First-principles data

Q: What does r²SCAN with spin-orbit coupling, ΔSCF scaled to measurement give for cubic pyrochlore scandium pyrogermanate?
A: The energy of Bi³⁺'s A band in absorption is 4.66 eV.

Task: estimate the r²SCAN with spin-orbit coupling, ΔSCF scaled to measurement result for orthorhombic lanthanum tantalate.
Answer: energy of Bi³⁺'s A band in absorption 4.11 eV

Task: estimate the r²SCAN with spin-orbit coupling, ΔSCF scaled to measurement result for Sc5Hf3O9N3 (R-3, No. 148) (ion: Bi3+).
Answer: energy of Bi³⁺'s A band in absorption 2.47 eV

Task: estimate the r²SCAN with spin-orbit coupling, ΔSCF scaled to measurement result for Sr4La5In5Ta2O24 (P-1, No. 2) (ion: Bi3+).
Answer: energy of Bi³⁺'s A band in absorption 3.27 eV